{"compound": "LaPr17Dy6O36", "space_group": "P1", "method": "r²SCAN", "remark": "4f moments left out", "magnetic moment [μ_B/atom]": 0.00}
{"compound": "CdIn4As4Se", "space_group": "R3m", "method": "HSE06+D3", "magnetic moment [μ_B/atom]": 0.00}
{"compound": "BaNpO4", "space_group": "Pbcm", "method": "HSE", "magnetic moment [μ_B/atom]": 0.00}
{"compound": "NaIn(SeO4)2", "space_group": "C2/m", "method": "r2SCAN+rVV10", "magnetic moment [μ_B/atom]": 0.00}
{"compound": "SrZn(SeO3)2", "space_group": "P21/c", "method": "r²SCAN", "magnetic moment [μ_B/atom]": 0.00}
{"compound": "Sc5Pd3", "space_group": "P63/mcm", "method": "r²SCAN", "magnetic moment [μ_B/atom]": 0.00}
{"compound": "ScHf7O16", "space_group": "Fm-3m", "method": "r²SCAN", "magnetic moment [μ_B/atom]": 0.00}
{"compound": "Pd48BP15", "space_group": "Cm", "method": "r²SCAN", "magnetic moment [μ_B/atom]": 0.00}
{"compound": "PbBi2Po2S2", "space_group": "R-3m", "method": "r2SCAN+rVV10", "magnetic moment [μ_B/atom]": 0.00}
{"compound": "CaZnSe2", "space_group": "Pmn21", "method": "r2SCAN+rVV10", "magnetic moment [μ_B/atom]": 0.00}
{"compound": "GeSi7O16", "space_group": "P3121", "method": "r²SCAN", "magnetic moment [μ_B/atom]": 0.00}
{"compound": "Sc3GaN", "space_group": "Pm-3m", "method": "r2SCAN+rVV10", "magnetic moment [μ_B/atom]": 0.00}
{"compound": "Li2Pb2S3", "space_group": "C2/m", "method": "HSE06+D3", "magnetic moment [μ_B/atom]": 0.00}
{"compound": "Ag16ScGa8Al7Se32", "space_group": "I-4", "method": "HSEsol", "magnetic moment [μ_B/atom]": 0.00}
{"compound": "HgAl2Te4", "space_group": "I-4", "method": "r²SCAN", "magnetic moment [μ_B/atom]": 0.00}
{"compound": "NiIr7N16", "space_group": "P1", "method": "r²SCAN", "magnetic moment [μ_B/atom]": 0.00}